Computed values

DFT (r2SCAN) predicts that a Ga atom (bonded to 4 O; 3.00 Å from the defect) at interstitial H (charge +1; as a hydroxyl; nearest metals Ga at 2.4 Å, Zn at 2.5 Å, Zn at 2.7 Å, Zn at 2.8 Å and Ga at 3.0 Å) in InGaZnO4 in the amorphous phase (remark: such values missed their lab check; a learned potential made the glass) has a quadrupole coupling C_Q of ⁷¹Ga of 22.3 MHz and a field-gradient asymmetry η of 0.65.